First-principles data

1. Cu2Ni2Co in #139: PET-OMat-S (machine-learned potential) volume 11.2 Å³ per atom